Calculated properties

When ScHfSi4 (space group #38) is calculated with r2SCAN, the unscreened plasma energy of the conduction electrons is 4.32 eV, the lowest bare plasma energy over all polarisations is 2.93 eV, the lowest plasmon frequency is 18.27 eV, the α_s (opaque sample) is 43 %, the visible transmittance T_vis at a film thickness of 10 nm is 20 % and the spectral width of the indefinite-permittivity range is 0.00 eV. When Sc4NiCu3 (space group #123) is calculated with r2SCAN, the compression modulus is 101 GPa.